{"formula": "Al3O3N", "sg": "R-3m, no. 166", "xc": "DFT (r2SCAN)", "shear modulus [GPa]": 150, "Young's modulus [GPa]": 370, "expt.": "Al3O3N (spinel, Fd-3m): Young's modulus = 330 GPa (298 K)"}